DFT results

LaZn$_2$Ga in Pmma, No. 51 by r2SCAN => unit cell dimension a 5.360 Å, lattice parameter b 4.122 Å, unit-cell edge length c 7.379 Å, D$_{calc}$ 6.913 g/cm³, average nearest-neighbor distance ⟨d$_{NN}$⟩ 2.721 Å, average bond length from Ga to its 4 closest atoms 2.649 Å
Ba$_2$CN$_2$BrI in P1, No. 1 by evGW0+BSE => ground-state direct-exciton binding energy 0.989 eV, refractive index at 589 nm including excitonic effects 1.928
(11$\bar{2}$0) LaPd$_2$Ga surface in R$\bar{3}$m, No. 166, 8.8 Å film by PBEsol => WF 3.87 eV
Sr$_3$NbAl$_2$O$_9$ in P$\bar{3}$m1, No. 164, neutral vacant Sr site (site 2 of 2), 45-atom cell by PBEsol => DOS within ~0.4 eV of E$_F$ 0.451 states/eV per atom
(110) LaZnAl surface in Pnma, No. 62, 7.9 Å film by PBEsol => DOS within ~0.2 eV of E$_F$ 0.861 states/eV per atom
(10$\bar{1}$1) MnPt$_2$Sn$_4$ surface in R$\bar{3}$m, No. 166, 11.1 Å film by r2SCAN => average nearest-neighbor distance ⟨d$_{NN}$⟩ 2.691 Å, slab thickness between the outermost nuclei 9.850 Å, minimum interatomic distance 2.637 Å
SiTe2, neutral Te vacancy (site 2 of 2) in a sheet, 24-atom cell by mBEEF => EA 3.70 eV
L1₂-ordered Pt$_3$Ag, Sc replacing Pt, 1 in 24 by HSE06 => DOS within ~0.4 eV of E$_F$ 0.559 states/eV per atom
CdSnSiO$_5$ in C2/c, No. 15, Ga replacing Si, 1 in 4 by r2SCAN => unit cell dimension a 6.783 Å, lattice parameter b 8.799 Å, unit-cell edge length c 7.361 Å, doped-site bond distance d$_{avg}$, averaged over the 4 nearest neighbours 1.833 Å, volume change per atom 1.828 %
Si$_6$CGe$_5$ in C222, No. 21, Ga replacing Si (next to 1 C), 1 in 12 by HSE06 => ΔE$_{sub}$ 0.30 eV
Ta$_5$Au in Cmmm, No. 65 by r2SCAN => DOS within ~0.2 eV of E$_F$ 0.891 states/eV per atom
Ta3Ru4Cu in Pmmm, neutral Ru vacancy (next to 2 Cu, 6 Ru and 6 Ta), 32-atom cell, from the pure elements by r²SCAN+D3(BJ)-ATM (remark: doubtful: it includes the strain energy of another functional's geometry) => ΔE$_f$ 2.39 eV
Pd7Cu5, (100) film, about 7 Å thick ({10-10} on the underlying hexagonal axes) by MGGAC => WF 5.00 eV
(100) ZrTiO$_4$ surface in P$\bar{4}$2$_1$m, No. 113, 4.7 Å film by LDA => EA 4.45 eV
ScRhPtZn in F$\bar{4}$3m, No. 216 by PBEsol => DOS within ~0.2 eV of E$_F$ 0.457 states/eV per atom, average Fermi velocity 3.740 10⁵ m/s
M-YTaO$_4$ in C2/c, No. 15, Ir replacing Ta, 1 in 4 by r2SCAN => calculated E$_{LUMO}$ − E$_{HOMO}$ 0.379 eV
Na4NiPtSe4 in Cm by MACE-MPA-0 (machine-learned potential) => G$_{VRH}$ 12.34 GPa, E$_{Hill}$ 32.97 GPa, ω$_{max}$(Γ) of the simulation cell 265.6 1/cm, mixing energy relative to Na$_2$PtSe$_2$ and Na$_2$NiSe$_2$ in the Cmc21 structure 4.292 meV per atom, ν (Hill average) 0.336, longitudinal acoustic velocity (polycrystalline average) 3.188 km s⁻¹
HfPt$_9$Zn$_2$ in P4/mmm, No. 123, neutral B interstitial defect, 24-atom cell, from the pure elements by r2SCAN => ΔE$_f$ -0.16 eV
CuFeSb in P4/nmm, No. 129 by PBEsol (remark: without LO-TO splitting) => highest Γ-point phonon frequency 253 1/cm
Ir2NiGe4, (001) film, about 11 Å thick (on the ordered crystal's own axes), with Co for the outermost Ir by optB88-vdW => WF 4.55 eV
Al in I4/mmm by optB86b-vdW => DOS within ~0.2 eV of E$_F$ 0.406 states/eV per atom, average Fermi velocity 14.54 10⁵ m/s
La2RhGe in Amm2, neutral Rh vacancy, 24-atom cell, from the pure elements by HSE06 (remark: doubtful: it includes the strain energy of another functional's geometry) => ΔE$_f$ 1.57 eV
Rb4AuICl2 in P2/m, Te substituting for Cl (site 2 of 2), 1 in 8 by r²SCAN+D3(BJ) => total spin moment m$_s$ of the cell 1 μB, maximum site-projected spin moment 0.771 μB
(010) AuAgBiSe$_3$ surface in P2$_1$/m, No. 11, 6.1 Å film by PBEsol => average nearest-neighbor distance ⟨d$_{NN}$⟩ 2.551 Å, slab thickness between the outermost nuclei 4.907 Å, minimum interatomic distance 2.456 Å